1. LiFe3Ni12 (Im-3m), (110) surface: DFT-r2SCAN E<sub>surf</sub> 2.35 J/m2
2. YFe<sub>8</sub>Al<sub>4</sub> (I4/mmm, no. 139): DFT-r2SCAN maximum local magnetic moment 2.84 μB, saturation magnetization 1.21 T, abs((N_↑ − N_↓)/(N_↑ + N_↓)) at E<sub>F</sub> 27 %, min(E<sub>non</sub>-FM) − E<sub>FM</sub> 85 meV per magnetic atom